Simulation summary

r²SCAN predicts that an added Pd atom in a-W64B20N16 (relaxed from the largest voids, site-averaged) (remark: a learned potential made the glass) has a Pd Bader charge in the transition state for the lowest-barrier migration hop of -0.46 e, a volume of the Bader basin of Pd at the easiest hop's saddle of 15.6 Å3, a m_Pd at the transition state (TS) of the lowest-barrier hop of 0 Bohr magnetons and a NN distance of Pd (saddle point, lowest-barrier hop) of 2.11 Å.
PBEsol on r²SCAN geometries gives In at the Ni position (InNi) in orthorhombic Ni2Si (No. 62) (lowest-energy inequivalent site, rich limits bounded by the elemental phases or spontaneous vacancy formation, competing compounds not considered) (remark: not checked against measurements) a solution energy of In under Ni-rich conditions, relative to bulk In of 3.04 eV and a solution energy of In under Si-rich conditions, relative to bulk In of 2.11 eV.